At the r²SCAN, with independent particles level, tetragonal ordered In0.5Ga0.5Bi (I-42d) shows an Im(ñ) of the film at 193 nm of 1.97, a n_film(193 nm) of 0.74 and a thickness needed to block 193 nm light to OD 3 of 58 nm.
According to r²SCAN+rVV10 with the gap of HSE06, with independent particles, half-Heusler ScNiSb (F-43m) has an Im(ñ) of the film at 193 nm of 2.33 and a n_film(193 nm) of 1.50.
According to r²SCAN with the gap of HSE06, with independent particles, orthorhombic Y2W3O12 (Pbcn) has an Im(ñ) of the film at 193 nm of 0.17 and a n_film(193 nm) of 2.51.
At the r²SCAN+U with the gap of HSE06, with independent particles level, α-VO(SO4) (P4/n) shows an Im(ñ) of the film at 193 nm of 0.25 and a n_film(193 nm) of 2.46.